{"formula": "isolated Ir(ads) on biaxially strained Cu(111) (ε = −3%, compressive)", "xc": "r2SCAN+rVV10", "minimum adatom–Cu distance in the ground-state adsorption geometry [Å]": 2.33, "vertical distance above the outermost atom of the clean surface, at the minimum-energy site [Å]": 1.78, "Bader charge at the preferred adsorption site [e]": -0.41, "absolute Hirshfeld spin moment of the adatom at its most stable site [μB]": 0.63}
{"formula": "a-InGaZnO (In:Ga:Zn = 10:1:1)", "case": "O atom (bonded to 4 In; 3.38 Å from the defect) at an O vacancy holding one H (charge +1; as H on metal; the missing O was bonded to 4 In; nearest metals In at 2.0 Å, In at 2.3 Å, In at 2.6 Å, In at 2.7 Å and Ga at 3.4 Å)", "xc": "r²SCAN", "remark": "not checked against measurements; a learned potential made the glass; without the cell's charged background, about 0.2 eV higher per unit of positive charge; with the core hole its sign may differ", "initial-state O 1s binding energy relative to the average for oxygen in the defect-free film [eV]": -0.06, "initial-state O 1s core-level binding energy shift relative to the same atom in the defect-free structure [eV]": -0.01}
{"formula": "polar orthorhombic (Pca21) HfO2 with Bi on 6.25% of the cation sites and compensating vacancies on 1.56% of the O sites", "case": "stress-free, one quasi-random Hf30Bi2O63 cell, uniform polarization reversal with oxygen crossing the cation planes, through Pbcm", "xc": "r2SCAN+rVV10", "remark": "not checked against measurements", "switching barrier E_b [meV per formula unit]": 158.7, "energy of the switched state relative to the initial state, with the dopant sites unchanged [meV per formula unit]": 1.6, "half the switched polarization along c [μC/cm²]": 67.6}
{"formula": "amorphous SiO2 surface with an OH density of 4.1 nm⁻²", "case": "reaction C3H9Si* + NH3 → C3H11NSi + H* at a full inhibitor layer of (dimethylamino)trimethylsilane (bound by SiMe3(NMe2) + H* → SiC3H9* + C2H7N; 2.8 per nm²), A = 1.45 nm², P = 10 Pa", "xc": "transition-state theory on rev-vdW-DF2//r2SCAN+rVV10", "remark": "r2SCAN+rVV10 missed its lab check on layers' densities and losses; one patch of a glass that a learned potential made; the loss may only thin the layer; the slab has a lower form", "log10 of the net rate per site in s⁻¹ at 150 °C, ignoring competing reactions": -11.5, "log10 of the net rate per site in s⁻¹ at 250 °C, ignoring competing reactions": -9.3, "log10 of the net rate per site in s⁻¹ at 350 °C, ignoring competing reactions": -7.8, "log10 of the net rate per site in s⁻¹ at 450 °C, ignoring competing reactions": -6.7}
{"formula": "amorphous InGaZnO4", "case": "Zn atom (bonded to 5 O; 3.16 Å from the defect) at interstitial H (charge -1; as H on metal; nearest metals Zn at 1.7 Å, Ga at 1.8 Å, Zn at 2.7 Å, Ga at 2.9 Å and Zn at 3.0 Å)", "xc": "r²SCAN", "remark": "not checked against measurements; a learned potential made the glass; usually not the lowest form at this charge; without the cell's charged background, about 0.2 eV higher per unit of positive charge; with the core hole its sign may differ", "initial-state Zn 1s binding energy relative to the average for zinc in the defect-free film [eV]": -0.22, "initial-state Zn 1s core-level binding energy shift relative to the same atom in the defect-free structure [eV]": 0.01}
{"formula": "gaseous HfI", "case": "name: hafnium monoiodide", "xc": "ωB97M-V//ωB97X-D3(BJ)", "remark": "not checked against measurements", "EA (adiabatic) [eV]": 0.81}
{"formula": "amorphous Al2O3 with 7.2 OH per nm²", "case": "Mo(C6H6)2 adsorbed on a full inhibitor layer of acetylacetone (enol) (bound by Hacac + OH* → C5H7O2* + H2O; 3.6 per nm²), less one molecule per cell,, 1.11 nm² cell", "xc": "transition-state theory on r2SCAN+rVV10", "remark": "not checked against measurements; a structure isn't fully relaxed; one patch of a glass that a learned potential made; the slab has a lower form; with estimated vibrations", "Arrhenius activation energy of molecular desorption at 250 °C [eV]": 0.43, "log10 of the pre-exponential factor for molecular desorption in s⁻¹ at 250 °C": 16.4, "150 °C rate constant for desorption as the intact molecule, as log10(k/s⁻¹)": 11.3, "250 °C rate constant for desorption as the intact molecule, as log10(k/s⁻¹)": 12.3, "350 °C rate constant for desorption as the intact molecule, as log10(k/s⁻¹)": 12.9}
{"formula": "TiN(111) capped by 1 ML O in the next-layer N positions, with one in three O bearing H", "case": "reaction O-H* + HfCp2Cl2 → O-Hf(C5H5)Cl2* + CpH (HfCp2Cl2 = dichlorobis(cyclopentadienyl)hafnium), in-plane cell area 0.93 nm²", "xc": "rev-vdW-DF2//r2SCAN+rVV10", "remark": "r2SCAN+rVV10 missed its lab check on barriers; a structure isn't fully relaxed; the path was followed in a higher electronic state", "reaction barrier from the adsorbed state [eV]": 1.72, "transition-state energy referenced to the reactants at infinite separation [eV]": 0.78}
{"formula": "bare Ru(0001)", "case": "dichlorobis(cyclopentadienyl)hafnium adsorbed on a full inhibitor layer of acetic acid (bound by AcOH → C2H3O2* + ½ H2; 7.6 per nm²), 1.57 nm² cell, gas at 10 Pa", "xc": "transition-state theory on optB88-vdW//r2SCAN+rVV10", "remark": "not checked against measurements; with estimated vibrations", "log10 of the equilibrium fractional coverage by the intact molecule at 250 °C, ignoring reactions": -8.9}
{"formula": "SiICH3/Ti5Si3(0001) with mixed Si/Ti termination", "xc": "RPBE//rev-vdW-DF2", "remark": "the same calculation in rev-vdW-DF2 missed its lab check; its magnetic state may differ from rev-vdW-DF2's; the program warned about an electronic state", "ΔE_form (ref. CH4(g), SiH4(g), HI(g), H2(g)) [eV]": -1.31}
{"formula": "BN", "sg": "F-43m, cubic", "case": "interstitial H atom paired with a vacant N site, global-minimum configuration found for each charge state", "xc": "DD-r2SCAN", "remark": "not checked against measurements", "relaxation volume of the defect with charge 0 [Å³]": 1.5, "biaxial strain coefficient of the formation energy, (001) plane, tensile strain positive, charge state q = 0 [meV/%]": -59, "lowest slope of formation energy vs. tensile strain among defect orientations, uniaxial stress along [110], charge 0 [meV/%]": -137, "strain derivative of the defect formation energy for uniaxial stress along [110] (tensile strain positive), charge state 0, maximum over defect orientations [meV/%]": 77}
{"formula": "beta-Ga2O3", "sg": "C2/m, monoclinic", "case": "Co at the Ga position, charge +1, spin 1/2, on the Ga site with 6 O at a mean 2.00 Å, about Cs symmetry, nucleus: Ga with 4 O at 1.83 to 1.91 Å, 3.4 Å from the atom with the most spin, mean of 2 alike", "xc": "r2SCAN on HSE06 geometries", "remark": "the isotropic part lacks core polarization; in a test radical the isotropic part was over 25% off the all-electron value", "⁶⁹Ga isotropic hyperfine coupling [MHz]": 3.53, "Ga-69 dipolar hyperfine constant A_dip (A∥ = A_iso + 2A_dip) [MHz]": 0.63}
{"formula": "C dangling bond (backed by three Si) near the interface of nitrided SiO2 on 4H-SiC(11-20)", "case": "interface 2, 0.8 Å inside the 4H-SiC", "xc": "HISS", "remark": "one site in one model; one charge is only metastable; the same calculation in HSE06 failed its lab check", "position of the +1/0 charge transition level relative to the valence-band maximum of 4H-SiC [eV]": -0.31}
{"formula": "m-ZrO2 (010) slab in vacuum (P21/c, 8 cation layers)", "case": "clean surface", "xc": "r2SCAN+rVV10", "remark": "not checked against measurements; the k-mesh can miss a band edge", "average ionization potential of the two surfaces [eV]": 8.11, "electron affinity referenced to the mean vacuum level of the two surfaces [eV]": 4.17, "computed E_g (counting any surface states) [eV]": 3.94}
{"formula": "aq. reaction producing GeH3(OH) + GeF(OH)3 from HF + Ge(OH)3(OGeH3)", "case": "pure water as a continuum only, non-dissociated solutes at 1 mol/L", "xc": "PBE0-D3(BJ)/SMD//B3LYP-D4", "remark": "checked against only a few measurements; the continuum hydrates HF too weakly", "ΔG_rxn at 25 °C [kJ/mol]": -22.5}
{"formula": "a-InGaZnO (In:Ga:Zn = 1:1:2)", "case": "Zn atom (bonded to 4 O at 1.83 to 2.08 Å), non-defective cell, melt-quench realization 4", "xc": "r2SCAN with semicore states", "remark": "such values missed their lab check; a learned potential made the glass", "electric quadrupole interaction constant C_Q(⁶⁷Zn) [MHz]": -30.2}
{"formula": "Ti-alloyed polar Pca2₁ HfO2 with Ti on 25% of cation sites", "case": "no applied stress, Hf24Ti8O64 quasirandom supercell (one configuration), homogeneous reversal via polar-spacer layer interchange", "xc": "GGA-PBEsol", "remark": "not checked against measurements", "switching barrier E_b [meV per formula unit]": 21.1, "energy of the switched state relative to the initial state, with the dopant sites unchanged [meV per formula unit]": -8.8, "half the switched polarization along c [μC/cm²]": 47.5}
{"formula": "initially bare Si(100), with buckled dimers (p(2×2)), after adsorbing 16.9 F per nm²", "case": "1.18 nm² cell", "xc": "RPBE//r2SCAN+rVV10", "remark": "a rebuilt layer, which a real surface needn't reach; r2SCAN+rVV10 missed its lab check on level shifts", "ΔE_vac vs. the unmodified surface (referenced to the potential deep in the slab) [eV]": 1.21}
{"formula": "gaseous Sc(NH2)", "case": "name: amidoscandium", "xc": "B2GP-PLYP-D3(BJ)//ωB97X-D3(BJ)", "remark": "not checked against measurements; spin-contaminated; not a one-electron transition, so may not be a spectrum's first strong band", "IP_vert [eV]": 6.18}
{"formula": "B3-type AlN with La at 16.7% cation-site occupancy", "case": "zero external stress, random alloy modelled by one Al40La8N48 SQS", "xc": "LDA", "remark": "not checked against measurements", "relative energy (wurtzite phase = 0) [meV per formula unit]": 55.1}
{"formula": "removal of SH from gaseous Se(SH)2 to leave Se(SH)", "xc": "B2GP-PLYP-D3(BJ)//ωB97X-D3(BJ)", "remark": "not checked against measurements", "bond dissociation energy at 0 K [eV]": 2.09}
{"formula": "aqueous cleavage of the Si-O bond of Si(OH)3-OC2H5 (a cluster model of deposited SiO2) by HF2⁻", "case": "3 additional explicit water molecules, 1 M etchant, associative mechanism", "xc": "PBE0-D3(BJ)/SMD//B3LYP-D4", "remark": "this method missed its lab check", "reactant-complex free energy at 25 °C, referenced to the free reactants [kJ/mol]": 5.8, "Gibbs free energy difference ΔG at 25 °C of transition state 1 (Si-F formation accompanied by H transfer) with respect to the sum of the isolated reactants [kJ/mol]": 52.5, "Gibbs energy change from the separated reactants to the first intermediate (adduct) at 25 °C [kJ/mol]": 36.1, "ΔG(separated reactants → TS2) at 25 °C with 2 H transfers in TS2 [kJ/mol]": 48.3, "ΔG(IM2) relative to isolated reactants (adduct, T = 25 °C) [kJ/mol]": 32.7, "Gibbs energy ΔG of the post-reactive complex relative to the reactants at infinite separation (25 °C) [kJ/mol]": -8.7}
{"formula": "Ti", "sg": "P63/mmc", "case": "randomly placed interstitial N atoms, 6.2 per 100 lattice sites", "xc": "r2SCAN on PBEsol geometries", "rough proportion of the projected density of states (PDOS) at the Fermi energy due to titanium [%]": 100, "rough proportion of the projected density of states (PDOS) at the Fermi energy due to nitrogen [%]": 0.0}
{"formula": "fluorite-type ScH2", "sg": "Fm-3m", "xc": "PBEsol + Boltzmann transport with electron-phonon scattering", "remark": "the same calculation in r2SCAN missed its lab check", "phonon contribution to the electrical resistivity at 295 K [μΩ-cm]": 10.9, "EMFP at 295 K (ρλ product / phonon-limited resistivity) [nm]": 11.4}